Simulation summary

compound	symmetry	case	functional	remark	ΔH_f (E_F = E_VBM + E_g/2) [eV]
orthorhombic CoPSe	Pbca	F dopant on a Se site, at the chemical potential limit most favorable to the defect	r²SCAN with HSE06 band edges	further charges may be stable	2.14